We ran r²SCAN on the (10-14) surface of ScTiMn4 [R3m] and found that its γ$_{surf}$ is 1.84 J/m².

When the (12-30) face of InPa$_{2}$S$_{6}$ [P-3] is calculated with r2SCAN+rVV10, the γ$_{surf}$ is 0.70 J/m².